Crystal  System  Functional  Remark  Segregation energy from its most stable site in bulk Rh (negative if bound) [eV]
In diffusion along the Rh(111)/Al-terminated α-Al2O3(0001) coincidence interface  domain-matched at 3:1 surface unit cells, 30° twist, Al2O3 carrying strains of -2.2% and -2.2%  r2SCAN  this method missed its lab check; an idealized interface; the cell's two interfaces act on each other across the thin layer  -0.37
grain boundary diffusion of Mo along the Σ3(112)[1-10] symmetric tilt boundary of fcc Rh  -  r2SCAN  this method missed its lab check  -0.07